First-principles data

When the elementary step *MoO → *Mo + *O on Mo(321) is calculated with harmonic transition-state theory on optB88-vdW//rev-vdW-DF2 (remark: the same calculation in rev-vdW-DF2 missed its lab check on barriers), the log₁₀ of the forward rate constant k_f (s⁻¹) at 200 °C is 6.8, the log₁₀ of the forward rate constant k_f (s⁻¹) at 300 °C is 7.8, the log₁₀ of the forward rate constant k_f (s⁻¹) at 400 °C is 8.6 and the log10 of the backward rate constant in site⁻¹ s⁻¹ at 300 °C and unit coverages is 9.3.